Calculated properties

r²SCAN+rVV10 gives cubic ZrCoBi (110) covered by hexagonal Ti (0001) (remark: this method failed a lab check: work of separation) an ideal work of separation of 3.47 J/m^2.
r²SCAN+rVV10 gives cubic AlP (110) covered by cubic BN (110) an ideal work of separation of 0.57 J/m^2, a minimum atom–atom distance between film and substrate of 1.99 angstrom and an interface dipole potential of 0.13 eV.
a dielectric-dependent hybrid + SOC predicts that a Sr0.5Ca0.5ZrO3/La0.5Y0.5InO3 heterostructure, coherently strained to (001)-oriented LaScO3 (remark: this method failed a lab check: barrier for electrons) has a conduction-band offset (La0.5Y0.5InO3 minus Sr0.5Ca0.5ZrO3) of -0.550 eV.
r²SCAN+rVV10 with HSE06 band edges gives Cmcm SnSe(010) on I-42d MgGeAs2(001) a valence-band offset (SnSe minus MgGeAs2) of 0.15 eV and a conduction-band offset (SnSe minus MgGeAs2) of -0.88 eV.
r²SCAN+rVV10 gives tetragonal WSi2 (101) covered by tetragonal LaOCl (001) (remark: an idealized interface; this method failed its lab check) an inverse interfacial capacitance density including ionic relaxation of 4.4 m²/F and a ΔEOT (relaxed ions) of 1.5 angstrom.
r²SCAN+rVV10 gives monoclinic HfTe3 (001) covered by monoclinic Ni3Sn4 (001) an ideal work of separation of 0.98 J/m^2, a minimum atom–atom distance between film and substrate of 2.53 angstrom and a work function of Ni3Sn4 minus that of HfTe3 of -0.47 eV.
r²SCAN+rVV10 predicts that cubic GaP (110) covered by tetragonal ZnF2 (110) has an ideal work of separation of 1.00 J/m^2, a minimum atom–atom distance between film and substrate of 1.88 angstrom and an interface dipole potential of 0.65 eV.
HSE06 hybrid DFT predicts that Te in place of Ge or Si at the interface of Ge on Si(110) (1.59×10¹⁴ per cm²) has an E_seg (from bulk Si) of -0.21 eV, an E_seg (from bulk Ge) of 0.05 eV and a partitioning energy (bulk Ge minus bulk Si) of -0.26 eV.